Computed values

MgOsSi (P4/nmm), wavelength: 633, thickness: 10 / r2SCAN, for the best-conducting or the mean polarisation / lowest plasmon energy (best-conducting or mean polarization) 20.42 eV
Hf4NiIr3 (Amm2), wavelength: 633, thickness: 10 / r2SCAN, for the best-conducting or the mean polarisation / lowest plasmon energy (best-conducting or mean polarization) 15.91 eV
PaNiP (P63/mmc), wavelength: 633, thickness: 10 / r2SCAN, for the best-conducting or the mean polarisation / lowest plasmon energy (best-conducting or mean polarization) 16.94 eV